{"compound": "corundum (aluminum oxide)", "system": "Ca–vacancy defect pair (Ca_Al–v_Al), charge -3, spin 1/2, about C1 symmetry, nucleus: Al with 6 O at 1.83 to 1.97 Å, part of the defect, 3.7 Å from the atom with the most spin", "method": "PBEsol on HSE06 geometries", "remark": "the isotropic part lacks core polarization", "²⁷Al isotropic hyperfine coupling constant [MHz]": -0.12, "²⁷Al anisotropic hyperfine constant b (A∥ = a + 2b) [MHz]": 0.29}
{"compound": "α-quartz germania", "space_group": "P3_121, No. 152", "system": "Al–N defect pair (Al_Ge–N_O), charge 0, spin 1, about C1 symmetry, nucleus: Al with 3 O at 1.70 to 1.71 Å and 1 N at 1.97 Å, part of the defect, 1.97 Å from the atom with the most spin", "method": "DD-PBE0 on HSE06 geometries", "remark": "the isotropic part lacks core polarization", "²⁷Al isotropic hyperfine coupling constant [MHz]": -13.5, "²⁷Al anisotropic hyperfine constant b (A∥ = a + 2b) [MHz]": 1.32}
{"compound": "aluminum nitride", "system": "B–vacancy defect pair (B_Al–v_Al), charge -1, spin 1, about C1 symmetry, nucleus: Al with 4 N at 1.88 to 1.94 Å, 1.94 Å from the atom with the most spin", "method": "DD-PBE0 on HSE06 geometries", "remark": "the isotropic part lacks core polarization", "²⁷Al isotropic hyperfine coupling constant [MHz]": -13.8, "²⁷Al anisotropic hyperfine constant b (A∥ = a + 2b) [MHz]": 0.36}
{"compound": "hafnon (hafnium silicate)", "system": "Al–F defect pair (Al_Si–F_O), charge -1, spin 1/2, about Cs symmetry, nucleus: Al with 3 O at 1.70 Å and 1 F at 1.74 Å, part of the defect, 3.84 Å from the atom with the most spin", "method": "DD-PBE0 on HSE06 geometries", "remark": "this charge is never the stable one; the isotropic part lacks core polarization", "²⁷Al isotropic hyperfine coupling constant [MHz]": 0.00, "²⁷Al anisotropic hyperfine constant b (A∥ = a + 2b) [MHz]": 0.26}